Crystal, Symmetry, System, Functional, Remark, Energy of formation [eV]
HfTa2Ge6, C222, "neutral Ta vacancy, 36-atom cell, from the pure elements", LDA, doubtful: it includes the strain energy of another functional's geometry, 2.83
InGaP2, R-3m, "neutral In vacancy, 28-atom cell, from the pure elements", MACE-MPA-0 (machine-learned potential), -, 1.56
HfZrH4, Imma, "neutral O interstitial, 24-atom cell, from the pure elements", PBEsol, -, -3.11
ordered Mo0.5W0.5Se2, No. 187, "neutral vacancy on the tungsten sublattice, 24-site supercell, all Δμ = 0 relative to the elemental phases", PET-OMat-S+D3(BJ) (machine-learned potential), -, 4.45
gallium nitride (GaN), -, "neutral vacancy on the gallium sublattice, supercell of 36 atoms, under nitrogen-rich conditions", PET-OMat-S (machine-learned potential), -, 6.19
Na2NbSbO6, No. 146, "neutral antimony-on-niobium antisite, 40-site supercell, all Δμ = 0 relative to the elemental phases", r²SCAN, doubtful: it includes the strain energy of another functional's geometry, 4.26
ZnAl2O4 spinel, No. 227, "neutral vacancy on the oxygen sublattice, 28-site supercell, all Δμ = 0 relative to the elemental phases", MACE-MPA-0 (machine-learned potential), -, 6.31
half-Heusler NiMnSb, -, "neutral vacancy on the antimony sublattice, 24-site supercell, all Δμ = 0 relative to the elemental phases", PBEsol, -, 4.22
stishovite (SiO2), P42/mnm, "neutral Si vacancy, 24-atom cell, O-rich", PBEsol, doubtful: it includes the strain energy of another functional's geometry, 5.66
ordered Rb2S0.5Te0.5, No. 166, "neutral vacancy on the rubidium sublattice (4-fold site), 24-site supercell, all Δμ = 0 relative to the elemental phases", PBE, -, 2.52
Ge7S2SeTe4, No. 8, "neutral vacancy on the tellurium sublattice (site 4 of 4), 42-site supercell, all Δμ = 0 relative to the elemental phases", PBE, -, 2.23
InGaZnO4, R3m, "neutral Zn-on-Ga antisite, 28-atom cell, from the pure elements", MACE-MPA-0 (machine-learned potential), -, 1.85